DFT-r2SCAN gives Eu3SiO6 (Cmc21) a states at the Fermi level of 0.99 per eV per atom.
r2SCAN+rVV10 predicts that CsYP2S7 (P21/c) has a mean Bader basin volume (Cs) of 37.4 Å³, a mean Bader basin volume (Y) of 14.7 Å³, a mean Bader basin volume (P) of 10.0 Å³ and a mean Bader basin volume (S) of 29.7 Å³.